First-principles data

CaWO4 (I41/a) by r²SCAN, from the elastic constants -> polycrystalline longitudinal sound velocity 4.70 km/s, polycrystalline transverse sound velocity 2.50 km/s, Debye temperature (T_D) derived from the elastic tensor 351 K [observed: longitudinal speed of sound = 4.697 km/s (tetragonal, 293 K, Hill average of single-crystal elastic constants), transverse speed of sound = 2.465 km/s (tetragonal, 295 K, Hill average of single-crystal elastic constants), Debye temperature = 348.1 K (tetragonal, 295 K, from elastic constants, Hill average of single-crystal elastic constants)]
Fe2Co2Ge (R-3m) by r²SCAN -> rigidity modulus 103 GPa, Young's modulus E 263 GPa